Computed values

We ran r2SCAN meta-GGA on a Cd substitutional on In in cubic ordered In0.25Al0.75P (P-43m) (ordered alloy) and found that its r_min(Cd–P), charge state q = 0 is 2.51 Å, its cadmium displacement from the lattice site in the 0 charge state is 0.05 Å, its r_min(Cd–P), charge state q = -1 is 2.53 Å and its cadmium displacement from the lattice site in the -1 charge state is 0.00 Å.